Calculated properties

Crystal & Symmetry & Case & Theory & Remark & Result \\
\hline
(0001) surface of β-Si$_{3}$N$_{4}$ terminated by NH$_{2}$ (6.0 nm⁻²) and NH (6.0 nm⁻²) & - & etch step (*N)2(*NH)SiH + HF(g) → (*N)2(*NH)SiF + H2(g) (HF replacing H), 1.50 nm² supercell & HSE06-D3(BJ)//r2SCAN+rVV10 & r2SCAN+rVV10 missed its lab check on barriers & activation barrier (from the adsorbed state) 1.69 eV; transition-state energy (relative to the separated reactants) 1.15 eV; reverse barrier (from the adsorbed products) 2.65 eV \\
(114) symmetric tilt boundary about the [1-10] axis in β-phase Sn & - & - & RPBE & not checked against measurements; a lower structure may exist; may depend on the cell's size & work of separation 0.42 J/m² \\
heavily aluminum-doped β-Ga$_{2}$O$_{3}$ (C2/m) with dopants occupying 4.17% of the gallium sites (1.6×10²¹ atoms/cm³) & - & charge-neutral periodic doping, site bonded to 6 oxygen atoms, cell fixed to the undoped r2SCAN lattice, dopant site symmetry m, no spin-orbit interaction & LAK on r2SCAN geometries & not checked against measurements; another form is close in energy, and other methods may prefer it & dopant scattering potential for electrons (rms matrix element times cell volume, between states 0.67 Å⁻¹ apart and 1.21 eV from the band edge) 21 eV Å³ \\
electron-attachment-induced fragmentation of an isolated (ZnCl$_{2}$)2 cluster into ZnCl$_{2}$⁻ and ZnCl$_{2}$ & - & - & r2SCAN-D4//ωB97X-D3(BJ) & not checked against measurements & thermochemical threshold energy at 0 K -0.25 eV \\
clean C54-TiSi$_{2}$(001) & - & F atom (bonded to Ti of the surface) of adsorbed atomic F, at a coverage of 0.64/nm² & r2SCAN on r2SCAN+rVV10 geometries & the thin slab distorts; the surface is metastable, as it has a lower form & Bader charge of F (ground state) -0.68 e; Bader charge of F (with the core hole, counting its charge) -0.01 e; adsorbate's gain of Bader electrons with the core hole (which overstates the charge transfer) 0.32 \\
the gas-phase reaction [Al(OMe)3]2 → 2 Al(OMe)3 & - & - & PBE0-D3(BJ) & not checked against measurements & dissociation enthalpy at 298 K 264.0 kJ/mol; reaction entropy at 298 K and 1 bar 191 J/(mol K) \\
amorphous MoO3 with 4.1 OH per nm² (a model of molybdenum's native oxide), carrying the product of Mo(CO)6 → Mo(CO)5* + CO & - & reaction Mo(CO)5* + H2 → Mo(CO)5(H2) (which leaves the surface), 1.46 nm² surface unit cell & r2SCAN+rVV10 & not checked against measurements; one patch of a glass that a learned potential made; the precursor's own reaction is doubtful & reaction energy (from the separated reactants to the separated products) 0.77 eV \\
Pca2₁ HfO$_{2}$ with 3.12% Ca on cation sites, compensated by vacancies on 1.56% of O sites & - & (001) film with ε$_{xx}$ = ε$_{yy}$ = -2% in the film plane, one Hf$_{31}$CaO$_{63}$ SQS supercell, all polar units switched together via the tetragonal phase & r2SCAN+rVV10 & - & volume per cation site (at the transition state) 32.33 Å³; calculated band gap (at the transition state) 4.53 eV \\
gas-phase ligand exchange Pt(CH3)3Cp + SiH2Cl2 → Pt(CH3)2CpCl + SiH2ClCH3 & - & - & PW6B95-D3(BJ)//ωB97X-D3(BJ) & not checked against measurements & reaction enthalpy at 298 K 14.2 kJ/mol \\
Al$_{3}$Nb(211) surface & I4/mmm, #139 & outer planes as cut: Al/Al/Nb/Al at depths of 0.0/0.4/0.8/1.3 Å, axes: 3.8 × 3.8 × 8.6 Å & RPBE//rev-vdW-DF2 & not checked against measurements & surface energy (at mid-range chemical potentials) 2.02 J/m2 \\
gas-phase ion-pair formation e⁻ + SiCl3(NHMe) → SiCl3⁻ + NHMe⁺ (rearranged) + e⁻ & - & - & r2SCAN-D4//ωB97X-D3(BJ) & not checked against measurements & thermochemical threshold energy at 0 K 7.58 eV \\
interstitial B at the Σ9 (221)[1-10] symmetric tilt grain boundary in fluorite CoSi2 & - & solute concentration at the boundary of 1 atom/1.27 nm² & RPBE & not checked against measurements & Rice-Wang change in the work of separation per solute atom (negative if embrittling) (solute at its most stable site on either fracture surface) -0.29 eV \\
Y,F-codoped monoclinic ZrO$_{2}$ (P21/c) with Y on 6.25% of cation sites and F on 3.12% of anion sites & - & zero pressure, one Zr$_{30}$Y$_{2}$O$_{62}$F$_{2}$ SQS & PBEsol & not checked against measurements & shortest edge of the pseudocubic cell 5.155 Å; middle edge of the pseudocubic cell 5.216 Å; longest edge of the pseudocubic cell 5.321 Å \\
In4 cluster adsorbed on clean TiN(100) & - & putative global minimum, unreacted with the surface & r2SCAN+rVV10 & this method missed its lab check & binding energy per atom against isolated adatoms (positive if bound) 0.63 eV; energy to detach one atom as an isolated adatom 1.06 eV; binding energy per atom against free atoms (positive if bound) 2.55 eV; energy to split into adsorbed clusters of 2 and 2 atoms 0.85 eV \\
WSi$_{2}$ & I4/mmm, #139 & vacancy-assisted Ag migration, substituting for W, as a complex with a vacant W site & r2SCAN & - & magnetic moment of Ag (at the transition state) 0.0 μB; relaxation volume (at the transition state) 14.4 Å³; shortest Ag-Si distance (at the transition state) 2.57 Å; shortest Ag-W distance (at the transition state) 3.16 Å \\
InF3(01-12) & - & ligand transfer F* + Hacac → acac* + HF, which hands acac to a top In atom (originally bonded to 6 F), 1.17 nm² cell & HSE06-D3(BJ)//r2SCAN+rVV10 & not checked against measurements; the product has a lower form & reaction energy (from the separated reactants to the separated products) 0.36 eV; desorption energy of the gaseous product 1.04 eV \\
Ni(MeCp)2 adsorbed on bare Cu(111) & - & molecularly adsorbed at 1.14 per nm² & r2SCAN+rVV10 & - & shortest bond from adsorbate C to surface Cu 2.42 Å; largest change in Ni-C bond length on adsorption -0.029 Å; largest change in C-C bond length on adsorption 0.014 Å \\
Rh self-diffusion along the coincidence interface of Rh(111) with Si-terminated 3C-SiC(111) & - & matched at 4:3 surface cells, rotated by 30°, SiC strained by 0.7% and 0.7% & r2SCAN & this method missed its lab check; an idealized interface; may depend on the cell's width & activation energy including any defect formation (along [-101]) 3.06 eV; activation energy including any defect formation (along [1-21]) 3.06 eV \\
amorphous In-Ga-Zn oxide (In:Ga:Zn = 10:1:1) & - & In atom (bonded to 5 O at 2.02 to 2.37 Å), defect-free, quenched sample 3 & HSE06 on r2SCAN geometries & such values missed their lab check, which had only other elements; a learned potential made the glass & quadrupole coupling C_Q of ¹¹⁵In -355 MHz \\
α-cristobalite SiO2(101) with 4.9 single silanols per nm² & - & C atom (in C7H12HfNS; bonded to 3 H and N; one of 2 alike) of the adsorbed product of the step O-Hf(C5H5)(NMe2)2* + H2S → O-Hf(C5H5)(NMe2)(SH)* + HNMe2 (earlier: HfCp(NMe2)3 binds at O-H and loses NMe2 as HNMe2), coverage 0.61 per nm² & r2SCAN ΔSCF on r2SCAN+rVV10 geometries & not checked against measurements; the product may have lower forms & core-level C 1s binding-energy shift (relative to C bonded to 3 H and N in gaseous HfCp(NMe2)3) 0.28 eV; initial-state part of the C 1s shift (relative to C bonded to 3 H and N in gaseous HfCp(NMe2)3) 0.70 eV; final-state (screening) part of the C 1s shift (relative to C bonded to 3 H and N in gaseous HfCp(NMe2)3) -0.42 eV \\
HfSiO$_{4}$ in non-crystalline form & - & reaction Si-O + H2O → Si-OH + H-O of one molecule with one Si-O bond, site selected as typical, Si–O distance 1.62 Å, first shell of 4 O for the attacked Si and 2 Si for the leaving O, Si–O–Si = 133° & transition-state theory on r2SCAN+rVV10 & not checked against measurements; a learned potential made the glass; no tunnelling or back reaction & log10 of the prefactor in s⁻¹ (including the zero-point term, 25 °C) 13.1; log10 of the prefactor in s⁻¹ (including the zero-point term, 400 °C) 12.2; log10 of the prefactor in s⁻¹ (including the zero-point term, 900 °C) 11.9 \\
F on O's site in amorphous Ga-Zn oxide (Ga:Zn = 1:1) & - & charge -1, as a fluoride ion, with two electrons trapped near it, with F bonded to Zn at 2.08 Å, Zn at 2.15 Å, Zn at 2.20 Å & r2SCAN & a learned potential made the glass; the ion has left its site, so it's more like an interstitial near a neutral vacancy & highest harmonic wavenumber of the defect's atoms, with the host held 316 cm-1; Bader charge of that F -0.81 e \\
gaseous IrMe(CO)4 & - & name: tetracarbonyl(methyl)iridium & ωB97M-V//ωB97X-D3(BJ) & - & change in the cation's energy on relaxing from the neutral's geometry -1.14 eV \\
cubic TiSrO$_{3}$ & - & $\mathrm{Mg_{i}}$ & r2SCAN & - & distance from the Mg atom to its nearest neighbour, O (charge +2) 1.90 Å \\